DFT results

[GLLB-SC] zinc-blende BeSe [F-43m]: electron effective mass = 0.35 m_e
[PBE] D019 GaFe3 (0001) surface, 6.2 Å thick film: density of states within about 0.2 eV of the Fermi level = 0.979 states/eV per atom, spin polarisation near the Fermi level = -24.97 %, largest spin moment on one atom = 2.265 μB
[r2SCAN] HfGeO4 (001) surface [No. 88], 7.9 Å thick film: calculated smallest direct gap = 4.256 eV
[WC] Al2NiCo [No. 123]: density of states within about 0.4 eV of the Fermi level = 0.546 states/eV per atom